{"formula": "low-density amorphous structure of InGaZnO₄ at 5.24 grams per cubic centimetre", "case": "O atom (neighbours Ga at 1.86 Å (which has 4 O), Ga at 1.86 Å (4 O), In at 2.11 Å (5 O)), quenched structure 1, no defects, broadening of 1 eV, energy axis shifted so the ZnO peak matches experiment", "xc": "r²SCAN with a full core hole", "remark": "not checked against measurements; a learned potential made the glass", "O K-edge XAS peak cross-section (1st of 2 peaks) [Mb]": 0.91, "oxygen K-edge photoabsorption cross section at peak 2 of 2 [Mb]": 1.17}
{"formula": "a-In-Zn-O (cation ratio In:Zn = 1:3)", "case": "O atom (neighbours Zn at 2.00 Å (which has 4 O), Zn at 2.01 Å (5 O), In at 2.17 Å (5 O), Zn at 2.20 Å (5 O)), quenched structure 2, no defects, broadening of 1 eV, energy axis shifted so the ZnO peak matches experiment", "xc": "r²SCAN with half a core hole", "remark": "not checked against measurements; a learned potential made the glass", "O K-edge XAS peak cross-section (1st of 3 peaks) [Mb]": 0.92, "oxygen K-edge photoabsorption cross section at peak 2 of 3 [Mb]": 1.10, "σ_abs at the 3rd of 3 O K-edge peaks [Mb]": 0.37}
{"formula": "amorphous 5:1:3 indium-gallium-zinc oxide", "case": "O atom (of a hydroxyl; neighbours In at 2.18 Å (which has 6 O), In at 2.20 Å (5 O), Zn at 2.33 Å (5 O); H at 0.983 Å; 0.98 Å from the defect) at interstitial H (charge +1; as a hydroxyl; nearest metals In at 2.5 Å, In at 2.7 Å, Zn at 2.8 Å, In at 2.9 Å and In at 3.0 Å), smeared by 1 eV, energy axis anchored to the peak position measured for ZnO", "xc": "LAK with a full core hole on r²SCAN geometries", "remark": "not checked against measurements; a learned potential made the glass", "O K-edge XAS peak cross-section (1st of 2 peaks) [Mb]": 1.13, "oxygen K-edge photoabsorption cross section at peak 2 of 2 [Mb]": 0.90}
{"formula": "amorphous 10:1:1 indium-gallium-zinc oxide", "case": "O atom (neighbours In at 2.15 Å (which has 6 O), In at 2.22 Å (6 O), In at 2.26 Å (6 O), In at 2.34 Å (5 O); 3.87 Å from the defect) at an O vacancy (charge +2; the missing O was bonded to 3 In and 1 Zn; nearest metals In at 2.5 Å, In at 2.5 Å, In at 2.6 Å, Zn at 2.7 Å and In at 3.3 Å), smeared by 1 eV, energy axis anchored to the peak position measured for ZnO", "xc": "r²SCAN with a full core hole", "remark": "not checked against measurements; a learned potential made the glass", "O K-edge XAS peak cross-section (1st of 3 peaks) [Mb]": 1.30, "oxygen K-edge photoabsorption cross section at peak 2 of 3 [Mb]": 0.78, "σ_abs at the 3rd of 3 O K-edge peaks [Mb]": 0.38}
{"formula": "amorphous 1:3:2 indium-gallium-zinc oxide", "case": "O atom (of a hydroxyl; neighbours Zn at 2.03 Å (which has 5 O), In at 2.11 Å (6 O), Zn at 2.23 Å (6 O); H at 0.967 Å; 0.97 Å from the defect) at interstitial H (charge +1; as a hydroxyl; nearest metals Zn at 2.4 Å, In at 2.4 Å, Zn at 2.5 Å, Zn at 2.7 Å and Zn at 2.7 Å), smeared by 1 eV, energy axis anchored to the peak position measured for ZnO", "xc": "LAK with a full core hole on r²SCAN geometries", "remark": "not checked against measurements; a learned potential made the glass", "O K-edge XAS peak cross-section (1st of 3 peaks) [Mb]": 1.24, "oxygen K-edge photoabsorption cross section at peak 2 of 3 [Mb]": 0.98, "σ_abs at the 3rd of 3 O K-edge peaks [Mb]": 0.81}
{"formula": "amorphous 1:1:4 indium-gallium-zinc oxide", "case": "O atom (neighbours Ga at 1.85 Å (which has 4 O), Zn at 2.01 Å (4 O), Zn at 2.01 Å (5 O), Zn at 2.03 Å (4 O)), quenched structure 4, no defects, broadening of 1 eV, energy axis shifted so the ZnO peak matches experiment", "xc": "r²SCAN with half a core hole", "remark": "not checked against measurements; a learned potential made the glass", "O K-edge XAS peak cross-section (1st of 2 peaks) [Mb]": 1.12, "oxygen K-edge photoabsorption cross section at peak 2 of 2 [Mb]": 1.23}
{"formula": "amorphous 1:3:6 indium-gallium-zinc oxide", "case": "O atom (neighbours Zn at 1.90 Å (which has 4 O), Zn at 1.91 Å (4 O), In at 2.00 Å (4 O); 3.73 Å from the defect) at an O vacancy (charge +2; the missing O was bonded to 1 Ga and 2 Zn; nearest metals Ga at 1.8 Å, Zn at 2.6 Å, Zn at 3.0 Å, Zn at 3.3 Å and Zn at 3.5 Å), smeared by 1 eV, energy axis anchored to the peak position measured for ZnO", "xc": "r²SCAN with half a core hole", "remark": "not checked against measurements; a learned potential made the glass; includes a lasting rearrangement of the glass", "O K-edge XAS peak cross-section (1st of 3 peaks) [Mb]": 1.28, "oxygen K-edge photoabsorption cross section at peak 2 of 3 [Mb]": 0.52, "σ_abs at the 3rd of 3 O K-edge peaks [Mb]": 0.43}
{"formula": "amorphous 4:2:3 indium-gallium-zinc oxide", "case": "O atom (neighbours Ga at 1.89 Å (which has 4 O), Zn at 1.98 Å (4 O), Zn at 2.01 Å (4 O), Zn at 2.03 Å (5 O)), quenched structure 2, no defects, broadening of 1 eV, energy axis shifted so the ZnO peak matches experiment", "xc": "r²SCAN with a full core hole", "remark": "not checked against measurements; a learned potential made the glass", "O K-edge XAS peak cross-section (1st of 2 peaks) [Mb]": 1.04, "oxygen K-edge photoabsorption cross section at peak 2 of 2 [Mb]": 0.91}
{"formula": "a-In-Zn-O (cation ratio In:Zn = 1:1)", "case": "O atom (neighbours Zn at 2.00 Å (which has 4 O), Zn at 2.06 Å (5 O), In at 2.12 Å (6 O), In at 2.36 Å (6 O)), quenched structure 1, no defects, broadening of 1 eV, energy axis shifted so the ZnO peak matches experiment", "xc": "LAK with a full core hole on r²SCAN geometries", "remark": "not checked against measurements; a learned potential made the glass", "O K-edge XAS peak cross-section (1st of 3 peaks) [Mb]": 1.23, "oxygen K-edge photoabsorption cross section at peak 2 of 3 [Mb]": 0.81, "σ_abs at the 3rd of 3 O K-edge peaks [Mb]": 0.38}
{"formula": "amorphous 1:1:2 indium-gallium-zinc oxide", "case": "O atom (neighbours Ga at 1.82 Å (which has 4 O), Zn at 1.94 Å (4 O), In at 2.10 Å (5 O)), quenched structure 2, no defects, broadening of 1 eV, energy axis shifted so the ZnO peak matches experiment", "xc": "r²SCAN with half a core hole", "remark": "not checked against measurements; a learned potential made the glass", "O K-edge XAS peak cross-section (1st of 2 peaks) [Mb]": 1.13, "oxygen K-edge photoabsorption cross section at peak 2 of 2 [Mb]": 0.74}
{"formula": "amorphous In-Ga-Zn oxide (In:Ga:Zn = 4:1:1)", "case": "O atom (neighbours Ga at 1.85 Å (which has 5 O), In at 2.05 Å (5 O), In at 2.05 Å (4 O)), defect-free, quenched sample 2, 1 eV broadening, energy scale calibrated to ZnO's measured peak", "xc": "r²SCAN with half a core hole", "remark": "not checked against measurements; a learned potential made the glass", "O K-edge XAS peak cross-section (1st of 2 peaks) [Mb]": 1.01, "oxygen K-edge photoabsorption cross section at peak 2 of 2 [Mb]": 1.36}
{"formula": "amorphous 2:2:1 indium-gallium-zinc oxide", "case": "O atom (neighbours In at 2.07 Å (which has 5 O), In at 2.09 Å (6 O), In at 2.12 Å (6 O)), quenched structure 2, no defects, broadening of 1 eV, energy axis shifted so the ZnO peak matches experiment", "xc": "r²SCAN with half a core hole", "remark": "not checked against measurements; a learned potential made the glass", "O K-edge XAS peak cross-section (1st of 3 peaks) [Mb]": 1.05, "oxygen K-edge photoabsorption cross section at peak 2 of 3 [Mb]": 0.92, "σ_abs at the 3rd of 3 O K-edge peaks [Mb]": 0.41}
{"formula": "amorphous Ga₂O₃", "case": "O atom (neighbours Ga at 1.84 Å (which has 4 O), Ga at 1.96 Å (5 O), Ga at 2.04 Å (4 O); 2.48 Å from the defect) at an O vacancy (charge 0; the missing O was bonded to 3 Ga; nearest metals Ga at 1.4 Å, Ga at 1.6 Å, Ga at 2.1 Å, Ga at 3.0 Å and Ga at 3.4 Å), smeared by 1 eV, energy axis anchored to the peak position measured for ZnO", "xc": "r²SCAN with half a core hole", "remark": "not checked against measurements; a learned potential made the glass", "O K-edge XAS peak cross-section (1st of 3 peaks) [Mb]": 1.19, "oxygen K-edge photoabsorption cross section at peak 2 of 3 [Mb]": 1.09, "σ_abs at the 3rd of 3 O K-edge peaks [Mb]": 0.63}
{"formula": "amorphous In-Ga oxide (In:Ga = 1:1)", "case": "O atom (neighbours In at 2.12 Å (which has 5 O), In at 2.17 Å (6 O), In at 2.20 Å (6 O), In at 2.30 Å (6 O)), defect-free, quenched sample 3, 1 eV broadening, energy scale calibrated to ZnO's measured peak", "xc": "r²SCAN with half a core hole", "remark": "not checked against measurements; a learned potential made the glass", "O K-edge XAS peak cross-section (1st of 4 peaks) [Mb]": 1.18, "oxygen K-edge photoabsorption cross section at peak 2 of 4 [Mb]": 1.06, "σ_abs at the 3rd of 4 O K-edge peaks [Mb]": 0.89, "oxygen K-edge X-ray absorption cross section at peak 4 of 4 [Mb]": 0.39}
{"formula": "amorphous 3:1:2 indium-gallium-zinc oxide", "case": "O atom (neighbours Ga at 1.87 Å (which has 4 O), Zn at 1.98 Å (4 O), Zn at 1.99 Å (4 O), In at 2.54 Å (4 O); 3.35 Å from the defect) at an O vacancy (charge 0; the missing O was bonded to 2 In and 1 Ga; nearest metals Ga at 1.5 Å, In at 1.8 Å, In at 2.5 Å, Ga at 3.4 Å and Zn at 3.5 Å), smeared by 1 eV, energy axis anchored to the peak position measured for ZnO", "xc": "r²SCAN with a full core hole", "remark": "not checked against measurements; a learned potential made the glass", "O K-edge XAS peak cross-section (1st of 2 peaks) [Mb]": 1.17, "oxygen K-edge photoabsorption cross section at peak 2 of 2 [Mb]": 0.37}
{"formula": "amorphous 2:1:2 indium-gallium-zinc oxide", "case": "O atom (of a hydroxyl; neighbours Ga at 2.04 Å (which has 5 O), Ga at 2.07 Å (5 O), Zn at 2.13 Å (5 O); H at 0.974 Å; 0.97 Å from the defect) at interstitial H (charge +1; as a hydroxyl; nearest metals Ga at 2.3 Å, Zn at 2.4 Å, Ga at 2.5 Å, Ga at 2.9 Å and In at 3.3 Å), smeared by 1 eV, energy axis anchored to the peak position measured for ZnO", "xc": "r²SCAN with half a core hole", "remark": "not checked against measurements; a learned potential made the glass; includes a lasting rearrangement of the glass", "O K-edge XAS peak cross-section (1st of 3 peaks) [Mb]": 1.55, "oxygen K-edge photoabsorption cross section at peak 2 of 3 [Mb]": 1.00, "σ_abs at the 3rd of 3 O K-edge peaks [Mb]": 0.76}